Simulation summary

compound, space group, system, functional, remark, principal ¹⁷O hyperfine value (smallest in size) [MHz], principal ¹⁷O hyperfine value (middle in size) [MHz], principal ¹⁷O hyperfine value (largest in size) [MHz], core-polarization part of the isotropic ¹⁷O hyperfine coupling [MHz]
m-HfO2, -, "Mg-for-Hf substitution adjacent to a Zr-for-Hf substitution, charge -1, spin 1/2, about C1 symmetry, nucleus: O with 3 Hf at 2.03 to 2.16 Å, 2.82 Å from the atom with the most spin", HSE, this charge is never the stable one, -0.10, 0.25, -19.3, 5.31
monoclinic ZrO2, P21/c, "Cl on O's site next to N on O's site, charge +3, spin 1/2, on the O site with 3 Zr at a mean 2.09 Å and the O site with 3 Zr at a mean 2.09 Å, about C1 symmetry, nucleus: O with 3 Zr at 2.07 to 2.14 Å, 2.7 Å from the atom with the most spin", HSE, -, -4.28, -4.35, -19.0, 3.89
alpha-Al2O3, R-3c, "Os on Al's site, charge +1, spin 1, about C1 symmetry, nucleus: O with 3 Al at 1.90 to 2.07 Å and 1 Os at 1.98 Å, 1.98 Å from the atom with the most spin", HSE, not fully relaxed, -4.14, 4.77, -8.79, 4.14